1. As dangling bond (backed by one As, one Ga and one In) with added F near the interface of Al2O3 on As-terminated In0.5Ga0.5As(001), 1.3 Å deep in In0.5Ga0.5As, measured from interface 2, its As-terminated (001) bottom face adjoining Al2O3: HISS (remark: one site in one model; shallow levels aren't counted; a lower structure may be missing; the passivant doesn't stay bonded at the defect; the defect moves or rebonds away from this site) thermodynamically stable charge state for EF at the In0.5Ga0.5As valence band maximum -1 e, q(EF = E_CBM), In0.5Ga0.5As -2 e